First-principles data

| compound | space group | system | method | calculated VBM–CBM gap [eV] |
|---|---|---|---|---|
| Bi3As5Te6 | Pm | - | r2SCAN | 0.00 |
| BaCoSe2O8 | R-3 | spins up-up-down | HSE06 | 3.92 |
| InAlO3 | R3c | - | QSGW | 5.46 |
| HfPo | Fm-3m | - | r2SCAN+SOC | 0.00 |